First-principles data

a-Hf<sub>0.45</sub>Ba<sub>0.29</sub>Al<sub>0.19</sub>Ta<sub>0.07</sub>O<sub>1.65</sub> by r2SCAN with HSE06's shift (remark: a learned potential made the glass) => computed Tauc band gap 5.346 eV, refractive index at 633 nm 1.917
amorphous Al65Si35 oxynitride with 20% N by r2SCAN+rVV10 (remark: a learned potential made the glass; this method failed its lab check; its conductivities tend to be low) => Allen–Feldman (AF) thermal conductivity at T = 300 K 1.31 W m⁻¹ K⁻¹, thermal diffusivity coefficient at 300 K 0.576 mm²/s
a-O<sub>0.6</sub>Al<sub>0.4</sub>, Li-for-Al substitution by DFT-HSE06 (remark: this method failed its lab check; a learned potential made the glass) => site-to-site standard deviation of the ε(0/-1) transition level relative to the valence band maximum 0.54 eV, site-to-site standard deviation of the ε(-1/-2) transition level relative to the valence band maximum 0.45 eV, site-to-site standard deviation of the ε(0/-2) transition level relative to the valence band maximum 0.49 eV
amorphous C95B5 at 3.021 g/cm³ by r2SCAN+rVV10 (remark: a learned potential made the glass; this method failed its lab check; its conductivities tend to be low) => Allen–Feldman (AF) thermal conductivity at T = 300 K 2.24 W m⁻¹ K⁻¹, thermal diffusivity coefficient at 300 K 1.09 mm²/s
a-Hf<sub>0.46</sub>La<sub>0.39</sub>Zr<sub>0.15</sub>O<sub>1.805</sub> by r2SCAN+rVV10 (remark: a learned potential made the glass) => specific mass 7.53 g/cm³
amorphous Zn79Ge21 oxide by r2SCAN+rVV10 (remark: a learned potential made the glass) => c<sub>v</sub> (harmonic, 500 K) 0.576 J g⁻¹ K⁻¹, c<sub>v</sub> (harmonic, 600 K) 0.593 J g⁻¹ K⁻¹
a-La<sub>0.57</sub>Ti<sub>0.43</sub>O<sub>1.715</sub> by r2SCAN+rVV10 (remark: a learned potential made the glass; this method failed its lab check; its conductivities tend to be low) => κ<sub>AF</sub> at 600 K 0.882 W m⁻¹ K⁻¹
amorphous Fe63Pt15Si12B10 by DFT-r2SCAN (remark: a learned potential made the glass; this method failed its lab check) => vibrational thermal conductivity κ<sub>vib</sub> (300 K) 0.59 W m⁻¹ K⁻¹